Within HSE06, Ni1 Pd1 Sn2 (space group P2_1/m) is found to have a DOS near E_F (about ±0.2 eV) of 0.295 states/eV per atom.

Within r2SCAN, Ge1 N8 Si2 Sn3 (space group Cm) (at 5 GPa) is found to have a longest Ge–neighbour distance in the first coordination sphere of 2.118 Å and a volume strain ε_V of -2.089 %.